Simulation summary

Task: estimate the Stillinger-Weber (force field) result for CdZnSe2 (space group P-4m2, #115).
Answer: total-energy difference E − E_Pmc21 4.29 meV per atom